Simulation summary

At the r2SCAN+rVV10 level, a surface Cu atom (bonded to H and 9 Cu, and to Si of the adsorbate; level with the adsorbate-free surface's top heavy atom; one of 2 alike) beside intact adsorbed SiH2(NMe2)2 on Cu(111) (clean surface) (1.14 nm⁻² coverage) shows a d(Cu–H) of 1.64 angstrom, a shortest Cu-Cu bond distance of 2.49 angstrom, a longest Cu–Cu bond of 2.62 angstrom and a Cu(surface)-Si(adsorbate) bond distance of 2.33 angstrom.
According to HSE06, the Ge–C complex (Ge_Al–C_Al) in corundum (Al2O3) (charge +1, spin 1/2, about C3 symmetry, nucleus: C with 3 O at 1.39 Å, part of the defect and with the most spin) has an isotropic ¹³C hyperfine coupling constant of 381 MHz, an anisotropic ¹³C HFC A_aniso (A∥ = A_iso + 2A_aniso) of 80.0 MHz, a Voronoi spin population of the atom of 0.675 electrons, a local s-channel spin population (PAW-sphere projection) of 0.063 electrons and a p-orbital spin population in the atom's PAW sphere of 0.398 electrons.
According to r2SCAN ΔSCF on r2SCAN+rVV10 geometries, a surface Ti atom (bonded to 5 O, and to O of the adsorbate; 2.5 Å below the adsorbate-free surface's top heavy atom) beside intact adsorbed EtOH on chlorinated rutile TiO2(110), with 2.6 terminal Cl and 2.6 bridging Cl per nm² (coverage 0.87 per nm²) (remark: its lab check passed, but had no case like this; the substrate's Ti line converged slowly; less sure, as electrons probably drifted into a level that the hole pulls down; less sure for a transition metal in a compound) has a Ti 2p3/2 relative binding energy (substrate line set to zero) of 0.12 eV and a ΔBE_final(Ti 2p3/2) vs. substrate peak of 0.05 eV.
At the ωB97M-V/C-PCM//B3LYP-D4 level, solution-phase oxidation of the Si-Si linkage of SiF3-SiF3 (a molecular cluster representing silicon) by HO2⁻ in water (extra explicit H2O: 3, etchant: 1 mol/L, reaction type: multistep oxidation) (remark: this method missed its lab check) shows a Gibbs free energy of association of the separated reactants into the reactant complex at 25 °C of 28.3 kJ/mol, a Gibbs energy of activation Δ‡G for TS1 measured from the isolated reactants (formation of the Si-O bond, 25 °C) of 24.7 kJ/mol, a ΔG for forming the first intermediate, an adduct, from the separate reactants at 25 °C of -117.2 kJ/mol, a free energy of the second transition state (formation of the Si–O bond) relative to the isolated reactants at 25 °C of -104.8 kJ/mol, a Gibbs free energy of the second intermediate (adduct) relative to the separated reactants at 25 °C of -109.2 kJ/mol and a Gibbs energy of the third transition state relative to the separated reactants (Si-O forms, Si-Si breaks, O-O breaks and 3 H transfers, 25 °C) of -82.8 kJ/mol.
According to optB86b-vdW on r2SCAN geometries, platinum impurity atoms dissolved in WN [Pm-3m] (element-rich limits at μ_i = μ_i(pure element) or where a vacancy formation energy reaches zero, other compounds neglected) (remark: not checked against measurements) has a Q_int (equilibrium, W-rich, from the most stable site) of 4.53 eV and a Q_int (equilibrium, N-rich, from the most stable site) of 5.61 eV.
At the r2SCAN+rVV10 level, the band of the Hf-N stretch of N bonded to two C and Hf (mixed with the torsion of CH3 bonded to N; one mode per cell) at the reacting site after the step N-H* + Hf(NMe2)4 → N-Hf(NMe2)3* + HNMe2 on amorphous Si3N4 surface carrying 4.3 × 10¹⁴ NH2/cm² and 4.3 × 10¹⁴ NH/cm² (cell area 1.2 nm²) (remark: such values missed their lab check in r2SCAN+rVV10; one small patch, and a learned potential made the glass; the product may have lower forms; less sure, as it couples to atoms that were held) shows a harmonic vibrational frequency of 304 cm⁻¹ and a harmonic band position after H → D exchange of 270 cm⁻¹.
At the rev-vdW-DF2 level, the reaction Al(iPr-amd)(CH3)* → Al(CH3)* + iPr-amd* on Al/Cu-terminated η2-CuAl(001) (axes b < c < a) (iPr-amd: N,N'-diisopropylacetamidinate) (remark: the barrier may be far too high, as the path may not begin at the reactant's lowest pose) shows a r(Al···N) of the scissile bond in the transition structure of 2.72 angstrom, an imaginary frequency of the transition state (magnitude, rigid slab) of 77 cm⁻¹, a net QTAIM charge on the adsorbate in the transition state of -0.35 e and a ΔE_ZPE‡ for the forward reaction of 0.01 eV.
According to r2SCAN, a Ga atom (bonded to 4 O; 3.74 Å from the defect) at an O vacancy with one H 2.6 Å away (charge -1; as H on metal; the missing O was bonded to 3 Ga; the metals nearest to the vacant site are Ga at 1.4 Å, Ga at 1.6 Å, Ga at 2.2 Å, Ga at 3.4 Å and Zn at 3.4 Å) in amorphous Ga-Zn mixed oxide with a molar Ga-to-Zn ratio of 2:1 (remark: such values missed their lab check; a learned potential made the glass; metals trap two of the electrons) has a NQCC C_Q for Ga-71 of 9.9 MHz and an electric-field-gradient (EFG) asymmetry η of 0.29.
At the LAK + Landauer transport level, Ru at the Σ5 (310)[001] symmetric tilt grain boundary in bcc W (substituting for W, 3.15 solute atoms per nm²) (remark: the same calculation in r2SCAN missed its lab check on pure metals' clean boundaries; may not be converged) shows a ΔRA relative to the clean boundary of 0.1 fΩ m², a Sharvin-corrected specific resistance of 1.38 fΩ m², a mean electron reflectivity of 51.4 % and a G/A (Landauer) of 0.3723 ×10¹⁵ S/m².
At the rev-vdW-DF2//r2SCAN+rVV10 level, Sn(NMe2)4 adsorbed on Si(100)-(2×1), with one F on each dimer atom (coverage 0.85 per nm², intact) (remark: not checked against measurements; at best metastable, as a reacted form is lower in r2SCAN+rVV10) shows an electronic adsorption energy ΔE_ads, exothermic negative of -1.00 eV.
According to r2SCAN+rVV10, the band of the Mo-F stretch of F bonded to Mo and W (one mode per cell) at the reacting site after the step WF5* → WF4* + F* (earlier: WF6 dissociates at its bond to F) on Mo(110) (clean) (cell area 1.1 nm²) (remark: other bonds also changed, which the equation doesn't show; the product may have lower forms) has an avg. bond length (stretching bonds) of 2.152 angstrom and an interatomic force constant along the bond axis, from the Cartesian Hessian of 5.2 eV/Å².
At the B2GP-PLYP-D3(BJ)//ωB97X-D3(BJ) level, the gas-phase dissociative ionization e⁻ + SiEt(NMe2)3 → SiEt(NMe2)2 + NMe2⁺ (rearranged) + 2 e⁻ (remark: not checked against measurements) shows a thermodynamic threshold (T = 0 K) of 9.87 eV.
According to HSE06 on r2SCAN geometries, 3C-SiC (F-43m) with Cd on 3.12% of the C sites (1.5×10²¹ cm⁻³) (periodic array of neutral dopants, at the undoped r2SCAN lattice, no spin-orbit coupling) (remark: not checked against measurements) has a calculated mean energy of the lowest majority-spin impurity band in the gap above the valence band edge of 1.60 eV, a calculated E_min(IB, majority spin) − E_VBM for the lowest in-gap impurity band of 1.60 eV, a calculated top of the lowest impurity band in the majority-spin channel in the band gap, measured from the valence band maximum of 2.28 eV, an occupation of the lowest in-gap majority-spin impurity band of 100 %, a PDOS weight on Cd of the lowest majority-spin in-gap impurity state of 30 % and a weight on atoms neighboring Cd of the lowest majority-spin impurity band in the band gap of 30 %.
At the r2SCAN-D4//ωB97X-D3(BJ) level, the gas-phase oxidative addition of H2O to the rhodium complex Rh(hfac)(CO), yielding RhH(hfac)(OH)(CO) (hfac: hexafluoroacetylacetonate) (remark: the same calculation in ωB97M-V missed its lab check on transition metals' reaction enthalpies; a species has a lower, rearranged form) shows an enthalpy change from reactants to products at 298 K of -58.2 kJ/mol.
At the r2SCAN level, the (0001) twin boundary in WC-type TaN (uniaxial tension normal to the boundary at 0 K, in-plane lattice fixed, 16-site bicrystal, narrowest width 2.9 Å, boundary spacing 11 Å, 520 eV plane-wave cutoff, strain relative to the clean bicrystal's length) (remark: not fully relaxed) shows a largest inscribed sphere radius at 21% strain, with atoms treated as points of 2.3 angstrom and a maximum lateral displacement between neighbouring atoms at 21% strain of 0.1 angstrom.
According to HSE06 ΔSCF on r2SCAN geometries, the O atom (of those within 4 Å) whose 1s level changes most at an O vacancy holding two H (charge 0) in amorphous In-Zn mixed oxide with a molar In-to-Zn ratio of 1:3 (remark: not checked against measurements; a learned potential made the glass; some sites include a lasting rearrangement of the glass) has an O 1s ⟨ΔE_b⟩ over 7 sites (zero at the mean O binding energy of the film without defects) of -0.36 eV, an O 1s BE shift vs. the defect-free film's O mean (lowest of 7 sites) of -1.02 eV, a XPS binding-energy shift of O 1s from the oxygen average in the defect-free film (highest value among 7 sites) of 0.07 eV and a dispersion (1 s.d.) of oxygen 1s core-level shifts among 7 sites of 0.37 eV.